Crystal	Space group	Case	measured	Method	Result
In11Sr3	C2/m	-	-	r2SCAN	DOS within ~0.4 eV of E_F 0.363 states/eV per atom
ordered Ta1.5Nb0.5VC3	P3m1	neutral Vac_C (site 6 of 6), periodic cell with 48 atoms	-	r2SCAN+D3(BJ)	DOS within ~0.4 eV of E_F 0.372 states/eV per atom
Pt2Hf2Sc	P4/mbm	neutral V_Sc, periodic cell with 30 atoms	-	vdW-DF2	DOS within ~0.4 eV of E_F 0.892 states/eV per atom
NiZr2Si2	C2/m	Sb_Si (4-fold site), substitution level 1/12	-	LDA (VWN)	DOS within ~0.4 eV of E_F 0.562 states/eV per atom
SnGe11	Pmm2	neutral Ge_i, periodic cell with 24 atoms	-	PBEsol	DOS within ~0.4 eV of E_F 0.277 states/eV per atom
ordered SrZn2In0.5Al1.5	P-4m2	-	-	r2SCAN	DOS within ~0.4 eV of E_F 0.356 states/eV per atom
ZnPt2Sc4	R-3m	Zr_Sc (11-fold site), substitution level 1/16	-	PBEsol	DOS within ~0.4 eV of E_F 0.762 states/eV per atom
WPt6Ni	P4/mmm	-	-	TASK	DOS within ~0.4 eV of E_F 0.787 states/eV per atom
IrMnHf2	Fm-3m	neutral V_Hf, periodic cell with 32 atoms	-	AM05	DOS within ~0.4 eV of E_F 0.862 states/eV per atom
Hf4Zr2C3N3	Pmm2	-	-	HSE03	DOS within ~0.4 eV of E_F 0.216 states/eV per atom
RhAu2Bi4	C2/m	-	-	HSE06	DOS within ~0.4 eV of E_F 0.394 states/eV per atom
D022 TaAl3	I4/mmm	Sn substituting for Ta, 1 in 9	-	r2SCAN	DOS within ~0.4 eV of E_F 0.269 states/eV per atom
LaPd	Pnma	Au substituting for Pd, 1 in 16	-	optPBE-vdW	DOS within ~0.4 eV of E_F 0.778 states/eV per atom
ordered AgSn0.5Ge0.5Te2	Fmm2	neutral V_Te (site 1 of 2), periodic cell with 32 atoms	-	optPBE-vdW	DOS within ~0.4 eV of E_F 0.174 states/eV per atom
PdPt2Ta	Pmmn	-	-	PBEsol	DOS within ~0.4 eV of E_F 0.468 states/eV per atom
CuNi3Co3	P63/m	-	-	LDA	DOS within ~0.4 eV of E_F 1.222 states/eV per atom; spin polarization around the Fermi energy -67.36 %; maximum site-projected spin moment 1.604 μB
Ga2AgNb	P4/mmm	-	-	r2SCAN+rVV10	DOS within ~0.4 eV of E_F 0.276 states/eV per atom
Zr3MoRh2	P4/mmm	neutral Mo vacancy, 24-atom cell	-	r2SCAN	DOS within ~0.4 eV of E_F 0.722 states/eV per atom
InIr2Sr2Si	P4mm	Ba_Sr (9-fold site), substitution level 1/8	-	PBEsol	DOS within ~0.4 eV of E_F 0.470 states/eV per atom
Fe3Ga	Pm-3n	-	Fe3Ga (Fm-3m): ordered moment = 1.5 μB (for Fe, 298 K, site A)	r2SCAN+rVV10	DOS within ~0.4 eV of E_F 0.563 states/eV per atom; spin polarization around the Fermi energy -31.79 %; maximum site-projected spin moment 2.720 μB
Ni3Co6MoTi2	R3m	-	-	vdW-DF3-opt1	DOS within ~0.4 eV of E_F 0.990 states/eV per atom
AgNi4La2P3	P-4m2	neutral La_Ni (site 1 of 3), periodic cell with 30 atoms	-	HSEsol	DOS within ~0.4 eV of E_F 0.290 states/eV per atom
ZnCoRhTa	F-43m	-	-	r2SCAN	DOS within ~0.4 eV of E_F 0.374 states/eV per atom; spin polarization around the Fermi energy 81.14 %; maximum site-projected spin moment 1.221 μB
ordered W0.5Mo2.5Al	P-4m2	Mn_W, substitution level 1/4	-	HSE06	DOS within ~0.4 eV of E_F 0.388 states/eV per atom
NbHfN2	Pbcm	neutral V_N (next to 4 Hf and 2 Nb), periodic cell with 32 atoms	-	N12	DOS within ~0.4 eV of E_F 0.342 states/eV per atom
InPd3	Pm-3m	Pt_In, dopant: Pt, 25%	-	r2SCAN	DOS within ~0.4 eV of E_F 0.846 states/eV per atom
CoW	P63/mmc	Ir_Co, substitution level 1/18	-	r2SCAN	DOS within ~0.4 eV of E_F 0.825 states/eV per atom
BiAuOS	Cmme	-	-	WC	DOS within ~0.4 eV of E_F 0.049 states/eV per atom
SnInAg2Te4	I-42m	Ti_Sn, substitution level 1/4	-	r2SCAN+rVV10	DOS within ~0.4 eV of E_F 0.233 states/eV per atom; spin polarization around the Fermi energy 12.25 %; net spin magnetisation per cell 1.075 μB; maximum site-projected spin moment 0.956 μB
Cu5AgPd2	I4/mmm	neutral V_Pd, periodic cell with 32 atoms	-	r2SCAN	DOS within ~0.4 eV of E_F 0.311 states/eV per atom
Cr3Hf4C2N5	R3m	S_N (site 1 of 5), dopant: S, 20%	-	r2SCAN	DOS within ~0.4 eV of E_F 0.399 states/eV per atom; spin polarization around the Fermi energy 31.81 %; net spin magnetisation per cell 7.724 μB; maximum site-projected spin moment 2.602 μB
PtLaMg	P4/nmm	Ag_Mg, substitution level 1/8	-	TM	DOS within ~0.4 eV of E_F 0.648 states/eV per atom